DFT results

Formula, Space group, System, Method, Calculated energy gap [eV]
cadmium zinc selenide (CdZn6Se7), R3m, +0.75% biaxial strain in the (0001) plane, DD-RSH-CAM, 2.21